Calculated properties

| formula | symmetry | theory | lattice constant a [Å] | lattice constant b [Å] | lattice constant c [Å] |
|---|---|---|---|---|---|
| Pb6SSe3Te2 | #25 | DFT-r2SCAN | 4.419 | 6.294 | 13.30 |